Simulation summary

## elemental silicon, (110) face, d$_{slab}$ = 3.9 Å, hydrogen termination
DFT-PBE results
E$_{vac}$ − E$_{VBM}$: 5.14 eV

## ZnPS3 [C2/m], sheet, 3 layers
BLYP+D3 results
E$_{vac}$ − E$_{VBM}$: 5.73 eV